DFT results

When vacancy-compensated Gd-doped HfO<sub>2</sub> (monoclinic, P21/c) with 6.25% Gd on cation sites and 1.56% vacancies on O sites (clamped to the polar phase's (001) plane at +1% biaxial strain, in its own lowest orientation, one quasi-random Hf30Gd2O63 cell) is calculated with PBEsol (remark: not checked against measurements), the energy above the polar Pca2_1 film is -43.6 meV per formula unit.

We ran LDA on Gd:Hf<sub>0.5</sub>Zr<sub>0.5</sub>O<sub>2</sub> in the antipolar Pbca phase, 12.5 cation% Gd, with compensating V_O on 3.12% of O sites (clamped to the polar phase's (001) plane at -2% biaxial strain, in its own lowest orientation, one quasi-random Hf14Zr14Gd4O62 cell) (remark: not checked against measurements) and found that its energy above the polar Pca2_1 film is -30.2 meV per formula unit.

When Lu:Hf<sub>0.5</sub>Zr<sub>0.5</sub>O<sub>2</sub> in the antipolar Pbca phase, 6.25 cation% Lu, with compensating V_O on 1.56% of O sites (clamped to the polar phase's (111) plane at +2% biaxial strain, in its own lowest orientation, one quasi-random Hf15Zr15Lu2O63 cell) is calculated with r2SCAN (remark: not checked against measurements), the energy above the polar Pca2_1 film is -4.5 meV per formula unit.

We ran HSE06 on r2SCAN+rVV10 geometries on Ti-doped tetragonal Hf<sub>0.5</sub>Zr<sub>0.5</sub>O<sub>2</sub> (P42/nmc) with 12.5% of the cation sites substituted (clamped to the polar phase's (001) plane at 0% biaxial strain, in its own lowest orientation, one quasi-random Hf14Zr14Ti4O64 cell) (remark: the same calculation in r2SCAN+rVV10 missed its lab check; the tetragonal cell is distorted, and is tetragonal only on average) and found that its energy above the polar Pca2_1 film is 14.7 meV per formula unit.

We ran r2SCAN on P42/nmc tetragonal Hf<sub>0.5</sub>Zr<sub>0.5</sub>O<sub>2</sub>, Ba on 3.12% of cation sites, compensating O vacancies on 1.56% of O sites (clamped to the polar phase's (001) plane at -1% biaxial strain, in its own lowest orientation, one quasi-random Zr16Hf15BaO63 cell) (remark: the same calculation in r2SCAN+rVV10 missed its lab check; the tetragonal cell is distorted, and is tetragonal only on average) and found that its energy above the polar Pca2_1 film is 54.1 meV per formula unit.

When tin-doped Hf<sub>0.5</sub>Zr<sub>0.5</sub>O<sub>2</sub>, monoclinic P21/c polymorph, 6.25% cation-site doping (clamped to the polar phase's (111) plane at +2% biaxial strain, in its own lowest orientation, one quasi-random Hf15Zr15Sn2O64 cell) is calculated with PBEsol (remark: not checked against measurements), the energy above the polar Pca2_1 film is -14.8 meV per formula unit.

When vacancy-compensated Al-doped HfO<sub>2</sub> (monoclinic, P21/c) with 12.5% Al on cation sites and 3.12% vacancies on O sites (clamped to the polar phase's (111) plane at 0% biaxial strain, in its own lowest orientation, one quasi-random Hf28Al4O62 cell) is calculated with r2SCAN (remark: not checked against measurements; a more distorted form of the stress-free polar phase is lower), the energy above the polar Pca2_1 film is -29.9 meV per formula unit.

We ran PBEsol on O-deficient monoclinic ZrO<sub>2</sub> (P21/c) with 1.56% of O sites vacant and uncompensated (clamped to the polar phase's (001) plane at +2% biaxial strain, in its own lowest orientation, Zr32O63 cell) (remark: not checked against measurements) and found that its energy above the polar Pca2_1 film is -76.2 meV per formula unit.

When Hf<sub>0.5</sub>Zr<sub>0.5</sub>O<sub>2</sub> in the monoclinic P21/c phase (clamped to the polar phase's (011) plane at 0% biaxial strain, in its own lowest orientation, one quasi-random Hf16Zr16O64 cell) is calculated with r2SCAN+rVV10 (remark: not checked against measurements), the energy above the polar Pca2_1 film is 65.3 meV per formula unit.

We ran LDA on antipolar orthorhombic (Pbca) HfO2 with Y on 6.25% of the cation sites and compensating vacancies on 1.56% of the O sites (clamped to the polar phase's (001) plane at 0% biaxial strain, in its own lowest orientation, one quasi-random Hf30Y2O63 cell) (remark: not checked against measurements) and found that its energy above the polar Pca2_1 film is -10.3 meV per formula unit.

When oxygen-deficient tetragonal ZrO<sub>2</sub> (P42/nmc), 3.12% of O sites vacant with no charge compensation (clamped to the polar phase's (001) plane at 0% biaxial strain, in its own lowest orientation, Zr32O62 cell) is calculated with LDA (remark: the same calculation in r2SCAN+rVV10 missed its lab check), the energy above the polar Pca2_1 film is 17.9 meV per formula unit.

We ran r2SCAN+rVV10 on HfO<sub>2</sub> (Pbcn, SG 60) (clamped to the polar phase's (101) plane at +3% biaxial strain, in its own lowest orientation) (remark: not checked against measurements) and found that its energy above the polar Pca2_1 film is 0.1 meV per formula unit.

When polar orthorhombic (Pca21) Hf0.5Zr0.5O2 with Ga on 12.5% of the cation sites and compensating vacancies on 3.12% of the O sites (clamped to the polar phase's (001) plane at 0% biaxial strain, in its own lowest orientation, one quasi-random Hf14Zr14Ga4O62 cell) is calculated with r2SCAN+rVV10 (remark: not checked against measurements), the energy above the polar Pca2_1 film is 0.0 meV per formula unit.

When antipolar orthorhombic (Pbca) HfO2 with Ce on 12.5% of the cation sites (clamped to the polar phase's (001) plane at 0% biaxial strain, in its own lowest orientation, one quasi-random Hf28Ce4O64 cell) is calculated with PBEsol (remark: not checked against measurements), the energy above the polar Pca2_1 film is -5.3 meV per formula unit.

When P42/nmc tetragonal Hf<sub>0.5</sub>Zr<sub>0.5</sub>O<sub>2</sub>, La on 12.5% of cation sites, compensating O vacancies on 3.12% of O sites (clamped to the polar phase's (111) plane at 0% biaxial strain, in its own lowest orientation, one quasi-random Hf14Zr14La4O62 cell) is calculated with r2SCAN (remark: the same calculation in r2SCAN+rVV10 missed its lab check; the tetragonal cell is distorted, and is tetragonal only on average), the energy above the polar Pca2_1 film is -25.7 meV per formula unit.

When polar orthorhombic (Pca21) Hf0.5Zr0.5O2 with Ba on 6.25% of the cation sites and compensating vacancies on 3.12% of the O sites (clamped to the polar phase's (111) plane at -2% biaxial strain, in its own lowest orientation, one quasi-random Hf15Zr15Ba2O62 cell) is calculated with r2SCAN+rVV10 (remark: not checked against measurements), the energy above the polar Pca2_1 film is 0.0 meV per formula unit.

We ran HSE06 on r2SCAN+rVV10 geometries on P42/nmc tetragonal HfO<sub>2</sub>, La on 6.25% of cation sites, compensating O vacancies on 1.56% of O sites (clamped to the polar phase's (111) plane at 0% biaxial strain, in its own lowest orientation, one quasi-random Hf30La2O63 cell) (remark: the same calculation in r2SCAN+rVV10 missed its lab check; the tetragonal cell is distorted, and is tetragonal only on average) and found that its energy above the polar Pca2_1 film is 25.7 meV per formula unit.

We ran PBEsol on polar orthorhombic (Pca21) HfO2 with In on 6.25% of the cation sites and compensating vacancies on 1.56% of the O sites (clamped to the polar phase's (111) plane at -2% biaxial strain, in its own lowest orientation, one quasi-random Hf30In2O63 cell) (remark: not checked against measurements) and found that its energy above the polar Pca2_1 film is -0.1 meV per formula unit.

We ran HSE06 on r2SCAN+rVV10 geometries on Ce-doped tetragonal ZrO<sub>2</sub> (P42/nmc) with 12.5% of the cation sites substituted (clamped to the polar phase's (111) plane at +2% biaxial strain, in its own lowest orientation, one quasi-random Zr28Ce4O64 cell) (remark: the same calculation in r2SCAN+rVV10 missed its lab check; the tetragonal cell is distorted, and is tetragonal only on average) and found that its energy above the polar Pca2_1 film is 2.4 meV per formula unit.

We ran HSE06 on r2SCAN+rVV10 geometries on antipolar Pbca-ZrO<sub>2</sub> with 6.25% of the host cations replaced by cerium (clamped to the polar phase's (111) plane at +1% biaxial strain, in its own lowest orientation, one quasi-random Zr30Ce2O64 cell) (remark: not checked against measurements) and found that its energy above the polar Pca2_1 film is 0.7 meV per formula unit.

When antipolar orthorhombic (Pbca) ZrO2 with Ga on 6.25% of the cation sites and compensating vacancies on 1.56% of the O sites (clamped to the polar phase's (001) plane at -1% biaxial strain, in its own lowest orientation, one quasi-random Zr30Ga2O63 cell) is calculated with r2SCAN (remark: not checked against measurements), the energy above the polar Pca2_1 film is 2.2 meV per formula unit.

When titanium-doped ZrO<sub>2</sub>, monoclinic P21/c polymorph, 12.5% cation-site doping (clamped to the polar phase's (001) plane at +2% biaxial strain, in its own lowest orientation, one quasi-random Zr28Ti4O64 cell) is calculated with r2SCAN+rVV10 (remark: not checked against measurements), the energy above the polar Pca2_1 film is -56.8 meV per formula unit.

We ran HSE06 on r2SCAN+rVV10 geometries on tetragonal (P42/nmc) HfO2 with Sr on 6.25% of the cation sites and compensating vacancies on 3.12% of the O sites (clamped to the polar phase's (001) plane at 0% biaxial strain, in its own lowest orientation, one quasi-random Hf30Sr2O62 cell) (remark: the same calculation in r2SCAN+rVV10 missed its lab check; the tetragonal cell is distorted, and is tetragonal only on average) and found that its energy above the polar Pca2_1 film is -3.3 meV per formula unit.